First-principles data

| crystal | case | functional | remark | min E$_{seg}$ vs. substitutional solute in bulk NiSi$_2$ (E$_{seg}$ < 0: segregation favored) [eV] |
|---|---|---|---|---|
| S substituting for Si at the Σ5 (210)[001] symmetric tilt grain boundary in fluorite NiSi2 | one solute atom per 1.30 nm² | DFT-PBEsol | not checked against measurements | -0.85 |